{"compound": "4H-SiC", "space_group": "P63mc", "system": "N on C's site next to P on C's site, 4H polytype, charge 0, Cs symmetry, local vibrational mode: the only one, in a phonon gap", "method": "DFT (r2SCAN)", "proportion of the vibrational mode's kinetic energy localised on the nitrogen of the defect": 0.44, "mode kinetic energy fraction on the larger contributor of 2 nearby C atoms": 0.10, "fractional contribution of a nearby carbon atom to the kinetic energy of the mode (lesser of 2 such contributions)": 0.09, "squared amplitude of the normalised mass-weighted eigenvector on a Si atom 1.82 Å from the defect N, larger of 2 such values": 0.09, "fraction of the mode's kinetic energy on a Si atom 1.82 Å from the defect's N atom (smaller fraction of 2 such atoms)": 0.09, "vibration angle of the defect's N atom with respect to the c-axis [degrees]": 89}
{"compound": "monoclinic HfO2", "space_group": "P21/c", "system": "Si on Hf's site next to interstitial N, charge +3, C1 symmetry, local vibrational mode: the 4th highest of 4", "method": "DFT (r2SCAN)", "remark": "may lie within the host's longitudinal optical band", "proportion of the vibrational mode's kinetic energy localised on the silicon of the defect": 0.21, "normalized kinetic energy distribution (KED) weight in the mode for a neighboring O atom 1.70 Å away from the defect's Si": 0.19, "normalized kinetic energy distribution (KED) weight in the mode for a neighboring O atom 1.38 Å away from the defect's N": 0.09, "mode KE fraction on one nearby O": 0.06, "normalized kinetic energy distribution (KED) weight in the mode for a neighboring O atom 1.72 Å away from the defect's Si": 0.05, "normalized kinetic energy distribution (KED) weight in the mode for a neighboring O atom 1.44 Å away from the defect's N": 0.04}
{"compound": "diamond cubic Si", "space_group": "Fd-3m, #227", "system": "complex of interstitial nitrogen and interstitial nitrogen, charge 0, C2h symmetry, local vibrational mode: the 8th highest of 8, mostly of atoms other than the defect's N and N", "method": "DFT (r2SCAN)", "squared amplitude of the normalised mass-weighted eigenvector on a Si atom 1.73 Å from the defect N, larger of 2 such values": 0.18, "fraction of the mode's kinetic energy on a Si atom 1.73 Å from the defect's N atom (smaller fraction of 2 such atoms)": 0.17, "largest single-atom fractional contribution to the kinetic energy of the mode among 4 nearby silicon atoms": 0.10, "squared amplitude of the normalised mass-weighted eigenvector on a nearby Si atom (2nd largest value among 4 such atoms)": 0.10, "mode kinetic energy fraction on the 3rd-largest contributor of 4 nearby Si atoms": 0.10, "fractional contribution of a nearby silicon atom to the kinetic energy of the mode (4th highest of 4 such contributions)": 0.09}
{"compound": "alpha-quartz SiO2", "space_group": "P3221", "system": "C on Si's site, charge 0, C2 symmetry, local vibrational mode: the 3rd highest of 6, in a phonon gap", "method": "DFT (r2SCAN)", "proportion of the vibrational mode's kinetic energy localised on the carbon of the defect": 0.51, "mode kinetic energy fraction on O at 1.40 Å from the defect C atom (higher value of 2 such neighbors)": 0.11, "fraction of the mode's kinetic energy on an O atom 1.40 Å from the defect's C (smaller fraction of 2 such atoms)": 0.10, "vibration angle of the defect's C atom with respect to the c-axis [degrees]": 30}
{"compound": "beta-Si3N4", "system": "complex of oxygen replacing nitrogen and oxygen replacing nitrogen, charge 0, C1 symmetry, local vibrational mode: the only one, an asymmetric Si-O-Si stretch", "method": "DFT (r2SCAN)", "remark": "the structure may be metastable in r2SCAN; may lie within the host's longitudinal optical band", "E_kin(atom)/E_kin(mode) for the defect O closer to its nearest Si": 0.61, "fraction of the mode's kinetic energy on a Si atom 1.61 Å from the defect's O atom": 0.10, "mode KE fraction on one nearby N": 0.08, "fraction of the mode's kinetic energy on a Si atom 1.62 Å from the defect's O atom": 0.04, "angle of the mode eigenvector to the c axis at the defect oxygen atom lying closer to its nearest silicon neighbour [degrees]": 84}
{"compound": "α-Al2O3", "space_group": "R-3c", "system": "C on Al's site next to interstitial H, charge +2, C1 symmetry, local vibrational mode: the 4th highest of 6, a bend or wag of H across its bond to O", "method": "DFT (r2SCAN)", "remark": "may depend on the cell's size and k-points", "proportion of the vibrational mode's kinetic energy localised on the hydrogen of the defect": 0.94, "normalized kinetic energy distribution (KED) weight in the mode for a neighboring O atom 1.01 Å away from the defect's H": 0.03, "vibration angle of the defect's H atom with respect to the c-axis [degrees]": 56}
{"compound": "hexagonal GaN", "system": "complex of sulfur replacing nitrogen and interstitial hydrogen, charge 0, Cs symmetry, local vibrational mode: the highest of 3, mainly a stretch of Ga-H", "method": "DFT (r2SCAN)", "proportion of the vibrational mode's kinetic energy localised on the hydrogen of the defect": 0.98, "vibration angle of the defect's H atom with respect to the c-axis [degrees]": 71}